Cu2CrSnS4 [I-42m]; MACE-MPA-0 (machine-learned potential) (remark: doubtful: it relaxed to a cell whose proportions differ from the given one's by over 8%); mean atomic volume: 20.5 Å3/atom